{"formula": "Sc9Sn3C2", "sg": "P-3m1", "xc": "r²SCAN", "bulk modulus [GPa]": 89}
{"formula": "BaBi2US6", "sg": "R-3", "xc": "r2SCAN+rVV10", "site moments (U) [μB]": 1.89, "site moments (S) [μB]": -0.02}
{"formula": "monoclinic AcLa2Cs3S6", "sg": "No. 12", "xc": "r2SCAN+rVV10", "electrons per atom (filled shells, Cs 5p)": 6.0, "band centre from the valence band top (filled shells, Cs 5p) [eV]": -7.48, "electrons per atom (filled shells, La 5d)": 1.7, "electrons per atom (filled shells, La 4f)": 0.2, "band centre from the valence band top (filled shells, La 4f) [eV]": -0.44, "electrons per atom (filled shells, Ac 6d)": 1.8}
{"formula": "tetragonal Rh2LaGeSb", "sg": "No. 129", "xc": "r²SCAN", "quadrupole coupling size (Ge) [MHz]": 31.4, "highest NQR line (Ge) [MHz]": 5.24, "field gradient Vzz (Sb) [×10²¹ V/m²]": -3.50, "field gradient's asymmetry (Sb)": 0.00, "quadrupole coupling size (Sb) [MHz]": 46.0, "highest NQR line (Sb) [MHz]": 13.8}